PBEsol run on ordered Ba0.75Sr0.25 [P-6m2, no. 187] finished: lattice constant a = 4.294 Å, lattice constant c = 14.14 Å, density = 3.674 g/cm³, mean distance to the nearest neighbour = 4.294 Å
r2SCAN+SOC run on HfGa2Al3 [P-4m2] finished: calculated band gap = 0.00 eV
r2SCAN+rVV10 run on AuAs [P4/nmm, no. 129], same cell size and shape as InAs finished: density of states within about 0.2 eV of the Fermi level = 0.665 states/eV per atom, mean Fermi velocity = 5.229 10⁵ m/s
rVV10 run on As4Se4Br3Cl [Cm, no. 8] finished: bulk modulus = 31 GPa